Computed values

MACE-MPA-0 (machine-learned potential) run on hafnium zirconium tin sulfide (HfZrSnS6), sheet, -1.2% equibiaxial in-plane strain finished: E_strain = 3.322 meV/atom, avg. in-plane σ2D (tension > 0) = -1.152 N/m
GFN1-xTB (tight binding) run on ε-cobalt monosilicide, (111) plane strained biaxially by +1.6% finished: E_strain = 4.832 meV/atom, half-trace of the in-plane stress tensor (compression negative) = 3.974 GPa